DFT results

compound & system & theory & remark & phonon thermal conductivity degradation (T = 300 K) [%] & defect contribution to the thermal resistivity at room temperature [m K/kW] \\
\hline
4H-CSi & La atom occupying a Si lattice site (LaSi), 4H phase, silicon k position, q = -1, 1×10²⁶ defects/m³, orientation-averaged, no scattering by free electrons or holes & HSE06 (partly with r2SCAN force constants) + T-matrix and Boltzmann transport & the same calculation in r2SCAN missed its lab check on dopants that give free carriers; the defect's scattering is probably a little low; from a small supercell, whose images affect the defect strongly & 72 & 5.5 \\